Computed values

| formula | theory | remark | rate per path of hopping in the second easiest direction (25 °C) [s⁻¹] | rate per path of hopping in the second easiest direction (100 °C) [s⁻¹] | rate per path of hopping in the second easiest direction (250 °C) [s⁻¹] | rate per path of hopping in the second easiest direction (400 °C) [s⁻¹] |
|---|---|---|---|---|---|---|
| a single Ir adatom on Cu(110) under 1.5% of biaxial tension | transition-state theory on RPBE with r2SCAN+rVV10's prefactor | not checked against measurements; the adatom is metastable, as it's lower once it enters or rearranges the surface | 7.4e-22 | 3.9e-15 | 1.8e-07 | 0.0031 |
| a single Pt adatom on bare AlN(10-10) | transition-state theory on rev-vdW-DF2 with r2SCAN+rVV10's prefactor | the same calculation in r2SCAN+rVV10 missed its lab check on barriers | 1e-12 | 8.5e-08 | 0.034 | 44 |
| one Ir adatom on O/W(110) (θ_O = 0.5 ML, 2×1 order, O in threefold hollows) | transition-state theory on r2SCAN+rVV10 | this method missed its lab check on barriers; the prefactor is assumed, and may be tenfold off | 5.7e-32 | 3.2e-23 | 2.9e-13 | 9.8e-08 |
| a single Ga adatom on bare Si(100), with buckled dimers (p(2×2)) | transition-state theory on rev-vdW-DF2 with r2SCAN+rVV10's prefactor | the same calculation in r2SCAN+rVV10 missed its lab check on barriers; a lower route may have been missed | 360000 | 1e+07 | 4.8e+08 | 4e+09 |